First-principles data

tetragonal strontium hafnate, C_{O} (6-fold site), 1 in 18 by HSE06 => theoretical E_gap (HOMO-LUMO) 1.818 eV, net spin magnetic moment per cell 2 μ_B, maximum atom-resolved spin moment 1.145 μ_B
FePtCuNi2 in #6 by r2SCAN => theoretical energy gap 0.00 eV
LaIr4B4 in #86, P_{B}, 1 in 16 by r2SCAN+SOC (remark: doubtful: it includes the strain energy of another functional's geometry) => substitution energy E_sub 0.54 eV
Mo2IrNiGe2 in #115 by MACE-MPA-0 (machine-learned potential) => atomic volume 14.2 Å³ per atom
stannite copper cadmium germanium selenide, Sb_{Se}, 1 in 16 by MACE-MPA-0+D3(BJ) (machine-learned potential) => substitution energy E_sub 1.26 eV
HfTiS4 in P21, (100) surface, 5.8 Å film by LDA (remark: doubtful: it includes the strain energy of another functional's geometry) => surface energy per unit area 0.35 J/m²
Sr4N2BrI in R-3m by r2SCAN => a 3.975 Å, c-axis length 45.22 Å
Cd7S2Se3Te2 in #8, Cl_{Te} (site 1 of 2), 1 in 6 by BLYP (remark: doubtful: it includes the strain energy of another functional's geometry) => substitution energy E_sub -0.71 eV
Ta2VO6 in #12, S_{O} (next to 1 Ta), 1 in 24 by PBEsol+DMFT => long-time d-shell moment in the paramagnet (maximum over sites) 2.962 μ_B, instantaneous d-shell moment (maximum over sites) 3.028 μ_B
La2GaAl2Ge in P-6m2, (11-20) surface, 8.6 Å film by HSE06 => theoretical energy gap 0.00 eV
Pd8Cu in #139 by EAM (force field) => G_Hill 50.87 GPa, Young's modulus E in the Hill approximation 140.1 GPa, elastic stiffness c11 273.6 GPa, elastic stiffness c12 124.8 GPa, elastic stiffness c13 169.8 GPa, elastic stiffness c33 226.7 GPa
Sn4GeSiC2 in #6 by HSE06 (remark: doubtful: it includes the strain energy of another functional's geometry) => E_f 0.67 eV per atom